Calculated properties

[r2SCAN+rVV10] triclinic C₂₈H₂₂Cl₂N₂ [P1̄, No. 2]: atomic volume = 9.7 Å³ per atom